Computed values

When an ordered alloy with Si substituting for 1 of 8 As atoms in GaAs [No. 216] (F-43m Ga8As7Si cell, zero net charge, (111)[11-2] shear deformation with all other strains free to relax) is calculated with RPBE, the true stress in shear at 1.4% strain is 0.35 GPa, the true stress in shear at 3.5% strain is 0.86 GPa, the true stress in shear at 7% strain is 1.68 GPa, the true stress in shear at 10.5% strain is 2.47 GPa, the true stress in shear at 14% strain is 3.18 GPa and the true stress in shear at 17.5% strain is 3.78 GPa.
When ZrN [No. 225] (relaxed (110)[1-10] shear, constant hydrostatic P = 4 GPa, stress and strain measured from the pressurized state) is calculated with RPBE, the true stress in shear at 1.4% strain is 2.85 GPa, the true stress in shear at 3.5% strain is 7.15 GPa, the true stress in shear at 7% strain is 14.1 GPa and the true stress in shear at 10.5% strain is 20.0 GPa.